Computed values

Calculations on neutral V_Zr in WTiZrSi₆ in #3 (36-atom cell, μi = μi(pure element)) with PET-OMat-S (machine-learned potential) yield a defect formation enthalpy ΔHf of 3.52 eV.
Calculations on the (0001) surface of 2H-metallic silver (4.7 Å thick) with DFT (LDA) (remark: doubtful: the k-mesh, or the interpolation on it, may be too coarse) yield a workfunction of 5.14 eV. As measured, Ag (Fm-3m) has a work function of 4.5 eV (value at 0 K).